Formula  Symmetry  Case  Method  Remark  Result
3C-silicon carbide  -  F at an interstitial site (F_{i}), charge +1, no free-carrier scattering, 1e20 defects/cm³  HSE06 (partly with r2SCAN force constants) + T-matrix and Boltzmann transport  the same calculation in r2SCAN missed its lab check on dopants that give free carriers; the defect's scattering is probably a little low; may not be converged in the phonon mesh; from a small supercell, whose images affect the defect strongly; rough, as an atom is too loosely held to be harmonic  lattice thermal conductivity at 300 K with defect scattering from force-constant changes only (defect mass neglected) 319 W/m·K
w-aluminum nitride  -  substitutional O impurity at the N site (O_{N}), charge +1, no free-carrier scattering, 1e20 defects/cm³, averaged over directions  HSE06 (partly with r2SCAN force constants) + T-matrix and Boltzmann transport  the same calculation in r2SCAN missed its lab check on dopants that give free carriers; the defect's scattering is probably a little low  phonon thermal conductivity at 300 K with defect-induced force-constant changes but no mass difference 296 W/m·K
cubic gallium arsenide  -  substitutional P impurity at the Ga site (P_{Ga}), neutral, 1e20 defects/cm³  PBEsol (partly with r2SCAN force constants) + T-matrix and Boltzmann transport  the same calculation in r2SCAN missed its lab check; from a small supercell, whose images affect the defect strongly; the force constants are rough  lattice contribution to thermal conductivity at 300 K including boundary scattering with L_b = 20 nm 4.56 W/m·K; lattice contribution to thermal conductivity at 300 K including boundary scattering with L_b = 100 nm 7.72 W/m·K; lattice contribution to thermal conductivity at 300 K including boundary scattering with L_b = 1000 nm 11.0 W/m·K
cubic boron arsenide  No. 216  substitutional W impurity at the B site (W_{B}), charge -1, W relaxed off the site, like an interstitial beside a vacancy, no free-carrier scattering, 1e20 defects/cm³  HSE06 (partly with r2SCAN force constants) + T-matrix and Boltzmann transport  the same calculation in r2SCAN missed its lab check on dopants that give free carriers; rough, as its electronic state depends on the k-points; rough, as it relaxed to another structure than r2SCAN's; that move may be an artifact of one k-point  κ_lat at 300 K with the defects modeled as pure mass disorder 126 W/m·K; phonon thermal conductivity at 300 K with defect-induced force-constant changes but no mass difference 92.4 W/m·K